Simulation summary

## amorphous Si3N4 with 4.3 NH2 and 4.3 NH per nm², reaction N-H* + MoO2Br2 → N-MoO2Br* + HBr at a full inhibitor layer of acetylacetone (enol) (bound by Hacac + NH2* → C5H7O2* + NH3; 3.4 per nm²), less one molecule per cell,, 1.16 nm² cell, gas at 10 Pa
transition-state theory on rev-vdW-DF2//r2SCAN+rVV10 results
remark: not checked against measurements; from a constrained structure, not a true saddle; its edge-sharing tetrahedra may be unusually reactive; one patch of a glass that a learned potential made; the products lie above the transition state; the slab has a lower form; with estimated vibrations
log10 of the net rate per site in s⁻¹, ignoring competing reactions (250 °C): -4.2
log10 of the net rate per site in s⁻¹, ignoring competing reactions (400 °C): -3.3
log10 of the net rate per site in s⁻¹, ignoring competing reactions (550 °C): -2.7

## bare (0001) face of ruthenium, reaction Ru(EtCp)2 → C14H17Ru* + H* (by C-H scission; Ru(EtCp)2 = bis(ethylcyclopentadienyl)ruthenium) at a full inhibitor layer of acetylacetone (enol) (bound by Hacac → C5H7O2* + ½ H2; 2.5 per nm²), 10 Pa gas pressure, 1.57 nm² cell
transition-state theory on optB88-vdW//r2SCAN+rVV10 results
remark: not checked against measurements; assumes that the H is carried off; from a constrained structure, not a true saddle; the inhibitors move aside, over an unknown barrier; with estimated vibrations
log10 of the net rate per site in s⁻¹, ignoring competing reactions (150 °C): 1.4
log10 of the net rate per site in s⁻¹, ignoring competing reactions (250 °C): 0.8
log10 of the net rate per site in s⁻¹, ignoring competing reactions (350 °C): 0.5